Simulation summary

crystal, symmetry, method, mean distance from the Zr site to its 7 nearest neighbours [Å]
Ge2Si2Ti3Zr, "Pm, No. 6", r²SCAN, 2.754